DFT results

- Σ7 (21-30)[0001] symmetric tilt grain boundary in hcp Hf: r2SCAN closest Hf-Hf approach 2.83 Å
- hafnium phosphide (Hf$_{3}$P$_{2}$) (#62): rev-vdW-DF2 nearest-neighbour Hf-Hf distance 3.040 Å, d$_{min}$(Hf-P) 2.595 Å